Simulation summary

At the r²SCAN level, BeCd2Te3 [Cc] shows an enthalpy of formation of -0.5 eV per atom.
At the MACE-MPA-0 (machine-learned potential) level, Ba4Ga4AlSi3 [I-42m, tetragonal] shows an enthalpy of formation of -0.3 eV per atom.
At the r²SCAN level, In2H2I3Br [Fmm2, orthorhombic] shows an enthalpy of formation of -0.4 eV per atom.
At the r²SCAN level, ScPt2In [Cmcm] shows an enthalpy of formation of -1.0 eV per atom.
According to SCAN+rVV10, aluminum phosphide (AlP) [P42/mnm, tetragonal] has an enthalpy of formation of -0.7 eV per atom. As measured, AlP (F-43m) has a formation enthalpy of -39.8 kcal/mol (298 K).
According to GGA-PBEsol, LaSr4 [R-3m, rhombohedral] has an enthalpy of formation of 0.1 eV per atom.
At the rVV10 level, ZnGa2SiN4 [Pmm2, orthorhombic] (remark: doubtful: it includes the strain energy of another functional's geometry) shows an enthalpy of formation of -0.6 eV per atom.
According to HSE, Hf3ScTi4P4 [I4mm, tetragonal] has an enthalpy of formation of -1.2 eV per atom.